DFT results

When BeCdPb2Bi4 [I-4, No. 82] is calculated with HSE06, the density of states within about 0.2 eV of the Fermi level is 0.127 states/eV per atom.
When CdSnZn2Te4 [I-4, No. 82] (uniaxial strain ε = -1.5% along [001]) is calculated with PBEsol (remark: without LO-TO splitting), the highest zone-center phonon frequency is 178 cm⁻¹.
When Sc2LuAlO6 [R-3] is calculated with PET-OMat-S (machine-learned potential), the elastic constant C44 is 62.23 GPa, the Poisson's ratio (Hill average) is 0.262, the longitudinal speed of sound in a polycrystal is 6.886 km/s, the transverse speed of sound in a polycrystal is 3.912 km/s and the elastic Debye temperature is 570.4 K.
When ordered Sn0.2Si0.8C [I-4m2, No. 119] is calculated with PET-OMAD-S (machine-learned potential), the bulk modulus is 196 GPa.